First-principles data

amorphous Al58Si42 oxide by a learned potential => mass density ρ_m 2.578 g/cc, number density of atoms 76.764 atoms/nm³, average cation coordination 4.218